Calculated properties

the study of adsorption in BEEF-vdW (on RPBE's structures) run on (100) AgMg8Cd7Te16 surface in Pm, no. 6, slab: large finished: BEEF-vdW error estimate for E_ads(Cl) = 0.19 eV